We ran r2SCAN on hexagonal Cr3 Ta4 V5 [P-6m2, #187] and found that its bulk modulus is 227 GPa.
When MnP-type IrSi is calculated with r2SCAN, the bulk modulus is 227 GPa.
When SrPt2Zn3 [P6/mmm] is calculated with r2SCAN, the bulk modulus is 104 GPa.
We ran r2SCAN on NaHTe [P21/m] and found that its bulk modulus is 16 GPa.
When orthorhombic Au3 Tm1 [Pmma, #51] is calculated with PBE, the bulk modulus is 111 GPa.
We ran r2SCAN+rVV10 on wurtz-stannite Ag2HgGeS4 [Pmn2_1, #31] and found that its bulk modulus is 62 GPa.
We ran r2SCAN on hexagonal O3 Te1 [P6_322, #182] (NM calculation) and found that its bulk modulus is 161 GPa.
When Ti2B2C [R-3m] is calculated with PBE, the bulk modulus is 248 GPa.